Simulation summary

We ran r2SCAN+D3(BJ) on GeBiTe3 (P-31m) and found that its hole effective mass (harmonic mean over directions) is 0.391 mₑ.

When ordered PbS₀.₂Te₀.₈ (R3̄m) is calculated with DFT-LDA, the hole effective mass (harmonic mean over directions) is 0.110 mₑ.

When Cd₂HgS₂Se (Imm2) is calculated with r2SCAN meta-GGA, the hole effective mass (harmonic mean over directions) is 0.219 mₑ.

We ran DFT-LDA on a 2D form of Br₂FKSn (P2₁/m) (2 ML) and found that its hole effective mass (harmonic mean over directions) is 0.913 mₑ.

When S₆Sb₄Se₂Si (R3m) is calculated with r2SCAN meta-GGA, the hole effective mass (harmonic mean over directions) is 0.664 mₑ, the median photon energy of the optical transitions is 3.759 eV and the mixing energy relative to Sb₄SiSe₈ and Sb₄SiS₈ in the F4̄3m structure is 2.404 meV/atom.

When a sheet of LiH2N (C2/c) (1 layer) is calculated with GLLB-SC, the hole effective mass (harmonic mean over directions) is 1.369 mₑ.

We ran DFT (PBEsol) on ordered Sn₀.₅Si₀.₅O₂ (P6₃) and found that its hole effective mass (harmonic mean over directions) is 2.969 mₑ.

We ran SOGGA on BaSr3Bi2S (I4mm) and found that its hole effective mass (harmonic mean over directions) is 0.182 mₑ.

When a 2D form of Br₄CrLi (P2/m) (3 ML) is calculated with vdW-DF-C09, the hole effective mass (harmonic mean over directions) is 0.920 mₑ and the maximum spin magnetic moment on a single atom is 3.072 μ_B.

We ran DFT (PBEsol) on O₄SrU (R3̄m) (remark: doubtful) and found that its hole effective mass (harmonic mean over directions) is 1.370 mₑ.

We ran r2SCAN meta-GGA on YAgSn2S4 (P2/m) (remark: doubtful) and found that its hole effective mass (harmonic mean over directions) is 0.290 mₑ.

We ran r2SCAN meta-GGA on Nb₄O₁₅Sr₅ (P3̄m1) and found that its hole effective mass (harmonic mean over directions) is 1.431 mₑ.

When Ba2Ag2S2Se (C2/m) is calculated with HSE06 hybrid DFT (remark: doubtful), the hole effective mass (harmonic mean over directions) is 0.611 mₑ.

We ran rVV10 on a 2D form of BiBrPo (P3m1) (2 ML) and found that its hole effective mass (harmonic mean over directions) is 0.354 mₑ.

We ran HSE06 hybrid DFT on Mg2ZnCdS4 (Cm) and found that its hole effective mass (harmonic mean over directions) is 0.614 mₑ.

We ran HLE16 on a sheet of AlPS4 (C2/m) (1 layer) and found that its hole effective mass (harmonic mean over directions) is 1.548 mₑ.

We ran DFT (PBEsol) on Al6SbPAs4 (Cm) and found that its hole effective mass (harmonic mean over directions) is 0.246 mₑ, its Voigt–Reuss–Hill shear modulus is 38.04 GPa, its isotropic Young's modulus in the Voigt–Reuss–Hill (VRH) scheme is 96.72 GPa, its maximum zone-centre vibrational frequency of the computational cell is 399.9 1/cm, its mixing energy relative to Al₃PAs₂ and Al₃SbAs₂ in the Imm2 structure is 9.006 meV/atom and its Poisson's ratio (Voigt–Reuss–Hill average) is 0.271.

We ran HLE16 on La₃O₁₂ScSn₂Sr₂ (R3) (remark: doubtful) and found that its hole effective mass (harmonic mean over directions) is 3.554 mₑ.

We ran r2SCAN meta-GGA on ordered CuAlS₀.₅Te₁.₅ (C2) and found that its hole effective mass (harmonic mean over directions) is 0.357 mₑ, its Voigt–Reuss–Hill shear modulus is 29.41 GPa, its isotropic Young's modulus in the Voigt–Reuss–Hill (VRH) scheme is 76.17 GPa, its Poisson's ratio (Voigt–Reuss–Hill average) is 0.295, its longitudinal wave speed cL in a polycrystal is 4.505 km/s and its vt (polycrystal) is 2.430 km/s.

We ran BEEF-vdW on LaBiO2Te (I4mm) and found that its hole effective mass (harmonic mean over directions) is 0.616 mₑ.

When a sheet of V2MnBr6 (C2/m) (1 layer) is calculated with r2SCAN+rVV10 (remark: not the ground state; doubtful), the hole effective mass (harmonic mean over directions) is 4.706 mₑ.

We ran r2SCAN+rVV10 on a sheet of In4Se3S (P2/m) (1 layer) (remark: doubtful) and found that its hole effective mass (harmonic mean over directions) is 3.864 mₑ.

We ran r2SCAN+rVV10 on Br₂IIr (C2) and found that its hole effective mass (harmonic mean over directions) is 1.725 mₑ and its mixing energy relative to IrI₃ and IrBr₃ in the C2/m structure is 11.34 meV/atom.

We ran r2SCAN meta-GGA on S₄SnZr (Imma) and found that its hole effective mass (harmonic mean over directions) is 0.728 mₑ.